According to GGA-PBEsol, a substitutional Pt impurity at the Pd site (Pt<sub>Pd</sub>) in NbPdSi [Pnma, #62] (1 out of 8) has a density of states within about 0.4 eV of the Fermi level of 0.567 states/eV per atom.

At the r²SCAN level, Br substituting for Se (next to 4 Zn) in HgZn2SSe2 [Imm2] (1 in 10) shows a lattice constant a of 4.032 Å, a lattice constant b of 4.086 Å, a lattice constant c of 17.65 Å, a mean distance from the doped site to its 4 nearest neighbours of 2.712 Å and a change in volume per atom of 2.258 %.

At the GGA-PBEsol level, a neutral native Y interstitial (Y<sub>i</sub>) in I<sub>6</sub>In<sub>2</sub>RbY [R3, #146] (30 atoms/cell) shows a net spin moment of the cell of 0.991 μB and a largest spin moment on one atom of 0.256 μB.

According to r2SCAN+rVV10, a substitutional Sb impurity at the P site (Sb<sub>P</sub>) in BaMnP<sub>2</sub>Se<sub>8</sub> [P-3, #147] (1 out of 6) has a net spin moment of the cell of 9 μB and a largest spin moment on one atom of 3.457 μB.

At the GGA-PBEsol level, a substitutional Nb impurity at the W site (Nb<sub>W</sub>) in Co<sub>7</sub>Mo<sub>5</sub>W [R3m, #160] (1 out of 4) shows a substitution energy of -0.45 eV.

According to rMS-RPBEl, a substitutional Sr impurity at the La site (Sr<sub>La</sub>) in CaCu<sub>3</sub>La<sub>2</sub> [P4/mmm, #123] (1 out of 8) has a density of states within about 0.4 eV of the Fermi level of 0.775 states/eV per atom.

At the optB88-vdW level, the (010) surface of Ca2AuGe2 [C2/m] (8.9 Å film) shows a work function of 3.64 eV.

According to r2SCAN+SOC, the (110) surface of Y2AuAg3 [P4mm] (10.4 Å film) (remark: doubtful: it includes the strain energy of another functional's geometry) has a surface energy of 1.03 J/m².